First-principles data

We ran HSE06 on the H_{i}-Si_{Y} complex in bixbyite Y2O3 (charge +1, spin 1/2, on the Y site with 6 O at a mean 2.28 Å, about C1 symmetry, nucleus: O with 1 Si at 1.66 Å and 3 Y at 2.37 to 2.68 Å, 1.66 Å from the atom with the most spin) (remark: this charge is never the stable one) and found that its atomic p spin population ρ_p (PAW sphere) is 0.037 electrons. When the gas-phase ion-pair formation e⁻ + SeH(hmds) → Se(hmds)⁺ + H⁻ + e⁻ (hmds: bis(trimethylsilyl)amido) is calculated with r²SCAN-D4//ωB97X-D3(BJ) (remark: not checked against measurements; a ground state's spin is unsure), the 0 K thermochemical threshold energy is 9.30 eV. When C on O's site in HfZrO4 in Pc (on the O site with 2 Hf + 2 Zr neighbours at a mean 2.19 Å, net spin 1 μB at charge +3 and 0 μB at charge +2) is calculated with r2SCAN (remark: it has rearranged away from the named sites; such barriers missed their lab check, and real ones can be far lower), the classical barrier for electron capture at charge state +3 (configuration-coordinate diagram) is 0.53 eV and the activation barrier for capture of an electron at charge +3, Marcus model is 0.36 eV. We ran r2SCAN on H diffusion along the coincidence interface of Mo(110) with Ta-terminated WC-type TaN(0001) (matched at 15:14 surface cells, rotated by 0.4°, TaN strained by 1.4% and -0.7%) (remark: this method missed its lab check; an idealized interface) and found that its relative energy of substitutional H, referenced to the most stable H state there is 2.54 eV and its interstitial H energy relative to the most stable H site there is 0.00 eV. When In diffusion along the Σ11 symmetric tilt grain boundary of fcc Ir with boundary plane (113) and tilt axis [1-10] is calculated with r2SCAN (remark: this method missed its lab check), the E_segr vs the solute in its ground-state site in bulk Ir (<0 = bound) is -0.46 eV. We ran B2GP-PLYP-D3(BJ)//ωB97X-D3(BJ) on the gas-phase ion-pair formation e⁻ + SnMe2(NMe2) → SnMe2⁻ + NMe2⁺ (rearranged) + e⁻ (remark: not checked against measurements) and found that its 0 K thermochemical threshold energy is 6.61 eV. When an unsupported (010) thin film of brookite-phase TiO2 with 6 cation layers (reference cell for hkl: 9.2 × 5.4 × 5.1 Å, adsorbate loading per face: 2 HF per 47 Å²) is calculated with r²SCAN+rVV10 (remark: not checked against measurements; sensitive to the arrangement of H), the absolute difference in E_vac between the top and bottom surfaces is 0.39 eV and the ionization energy shift with respect to the bare film (referenced to the bulk band edge, average of both faces) is 0.63 eV. When the In impurity at the Mo(110)/bcc-Ta(110) coincidence-site-lattice interface (A = 0.63 nm² per solute, coincidence lattice of 9:8 surface meshes, azimuthal rotation 19.5°, Ta strained by 1.1% and 1.1%) is calculated with r2SCAN (remark: not checked against measurements; an idealized interface, with no sites tried inside the Ta; an atom of the conductor has entered the other material), the segregation energy at the most stable site, relative to a substitutional site in bulk Mo (negative = favorable segregation) is 0.00 eV. We ran RPBE on rescaled r²SCAN geometries on P trapped at a vacancy of Si in Ni2Si in Pnma (P next to 9 Ni, including the vacancy's formation, P taken from P2 gas, removed Si referred to the pure element) (remark: not checked against measurements) and found that its solution energy E_sol excluding zero-point energy is -0.22 eV and its solution energy with zero-point vibrational energy (ZPVE) evaluated at the r2SCAN level is -0.19 eV. We ran r²SCAN on r²SCAN+rVV10 geometries on a free-standing (0001) film of 7 cation layers cut from α (corundum, R-3c) Al2O3 (indexed on a 4.8 × 4.8 × 13.0 Å cell, 2×2 cell, bare, doped with 1 La for Al per 78 Å² cell, dopants in the second cation layer) (remark: the same calculation in r2SCAN+rVV10 missed its lab check) and found that its relative energy of La at this site vs. the film center (negative if more stable here) is -1.797 eV per La. When W interface diffusion at the Mo(110) ∥ β-Si3N4(0001) CSL interface (coincidence-site match of 15:2 surface cells, θ = 19.5°, Si3N4 strain 3.6%, 1.5%) is calculated with RPBE (remark: the same calculation in r2SCAN missed its lab check; an idealized interface), the E_segr vs the solute in its ground-state site in bulk Mo (<0 = bound) is -0.03 eV. We ran B2GP-PLYP-D3(BJ)//ωB97X-D3(BJ) on the gas-phase dissociative ionization e⁻ + IrCp(CO)(thf) → IrCp(CO) + THF⁺ + 2 e⁻ (thf: tetrahydrofuran) (remark: not checked against measurements; a ground state's spin is unsure) and found that its 0 K thermochemical threshold energy is 10.72 eV.